DFT results

Crystal  Case  Functional  Remark  Solute binding energy relative to a substitutional site in bulk RuAl, negative if bound [eV]
Sn-for-Al substitution at the Σ5 (310)[001] symmetric tilt grain boundary in RuAl of CsCl type  Al-site substitution at the site of greatest compression, GB area per solute 0.84 nm²  DFT (r2SCAN)  not checked against measurements  0.45